DFT results

At the DFT-PBEsol level, Al4AgSi (space group P4/mmm, tetragonal) shows an atomic volume of 18.1 Å³/atom.
At the B3PW91 level, Al2CuSe3Cl (space group Cm, monoclinic) shows a computed minimum direct band gap of 2.868 eV.
According to hybrid DFT (HSE06), Al3P2As (space group P3m1, trigonal) (biaxially strained by +1.5% in the (0001) plane) has a computed bandgap of 2.15 eV.
At the DFT (r2SCAN) level, silver aluminum telluride (AgAlTe2) (space group I-42d, tetragonal) ([110] axis strained uniaxially by +0.8%) (remark: without LO-TO splitting) shows a highest Γ-point phonon frequency of 312 cm⁻¹.
At the MACE-MPA-0 (machine-learned potential) level, ordered MoSi0.5Ge1.5 (space group C2, monoclinic) shows an incompressibility of 180 GPa.
At the AM05 level, Na2Sb2STe2Se (space group P1) shows a computed bandgap of 0.33 eV.
At the DFT (r2SCAN) level, NiPt2Sc (space group P4/mmm, tetragonal) shows a computed bandgap of 0.00 eV.
According to TPSS, MoNbV2Si4 (space group Pmm2, orthorhombic) has a ΔEf of -0.33 eV/atom.
At the rev-vdW-DF2 level, ordered Sb2Se2Te0.5S0.5 (space group P2/m, monoclinic) (remark: without LO-TO splitting) shows a highest Γ-point phonon frequency of 196 cm⁻¹.
According to DFT (r2SCAN), ordered ZnGe0.5Si0.5N2 (space group I-42m, tetragonal) has a lowest zone-center optical phonon frequency (negative if imaginary) of 185.9 cm⁻¹, a mean phonon thermal conductivity κph at a temperature of 300 K of 58.47 W/(m K), a basal-plane (⊥ c) lattice thermal conductivity at T = 300 K of 60.57 W/(m K), a lattice thermal conductivity in the c direction at 300 K of 54.27 W/(m K) and an average lattice thermal conductivity of the isotopically pure crystal at 300 K of 66.21 W/(m K).
According to DFT (r2SCAN), InSc2YN4 (space group P-42m, tetragonal) has a harmonic mean of the directional hole effective masses of 2.779 m_0, a maximum phonon frequency at Γ (simulation cell) of 608.2 cm⁻¹ and an YSc3N4–YIn3N4 mixing energy (P-43m endmembers as reference) of -2.374 meV atom⁻¹.
According to DFT (r2SCAN), ordered CuIn0.75Ga0.25O2 (space group P-3m1, trigonal) has a lowest zone-center optical phonon frequency (negative if imaginary) of 25.13 cm⁻¹, a mean phonon thermal conductivity κph at a temperature of 300 K of 9.861 W/(m K), a basal-plane (⊥ c) lattice thermal conductivity at T = 300 K of 7.764 W/(m K), a lattice thermal conductivity in the c direction at 300 K of 14.05 W/(m K) and an average lattice thermal conductivity of the isotopically pure crystal at 300 K of 10.02 W/(m K).
At the MN12-SX level, Cu2NiAl (space group Pmm2, orthorhombic) shows a computed bandgap of 0.00 eV.
According to r2SCAN+D3(BJ), SbPO2F6 (space group P-1, triclinic) has a ΔEf of -2.48 eV/atom.
According to r2SCAN+SOC, V2TiTa2N5 (space group P3m1, trigonal) has a ΔEf of -1.34 eV/atom.
At the PET-OMat-S (machine-learned potential) level, GaPtLa2 (space group P4/mmm, tetragonal) shows an elastic stiffness constant C44 of 16.84 GPa, a Poisson's ratio (Voigt–Reuss–Hill average) of 0.353, a vL (polycrystal) of 3.199 km s⁻¹, a vt (polycrystal) of 1.525 km s⁻¹ and a Debye temperature ΘD from the average sound velocity of 172.6 K.
According to DFT (LDA), InSbTe3 (space group Cmc21, orthorhombic) has a computed bandgap of 0.00 eV.
According to PET-OMAD-S (machine-learned potential), GaKSe3 (space group Cmc21, orthorhombic) has an atomic volume of 26.8 Å³/atom.
According to rMS-RPBEl, IrTi2B2 (space group P4/mbm, tetragonal) has a ΔEf of -0.98 eV/atom.
According to PET-OMat-S (machine-learned potential), ZnAuNd2Si2 (space group P-6m2, hexagonal) (at 6 gigapascals) has an atomic volume of 20.5 Å³/atom.
According to DFT (LDA), A15 PtNb3 (remark: without LO-TO splitting) has a highest Γ-point phonon frequency of 290 cm⁻¹.
According to DFT-PBEsol, ordered Cd0.25Hg0.5Zn0.25S (space group R3m, rhombohedral) (remark: doubtful) has a mean phonon thermal conductivity κph at a temperature of 300 K of 1.681 W/(m K), a basal-plane (⊥ c) lattice thermal conductivity at T = 300 K of 1.967 W/(m K), a lattice thermal conductivity in the c direction at 300 K of 1.110 W/(m K) and an average lattice thermal conductivity of the isotopically pure crystal at 300 K of 1.699 W/(m K).
At the WC level, Sr3Na3AsSb2 (space group P-62m, hexagonal) shows a computed minimum direct band gap of 0.999 eV.
According to DFT-PBEsol, Cs2KTl3I6 (space group Cm) has a CBM effective mass of 0.37 m_0.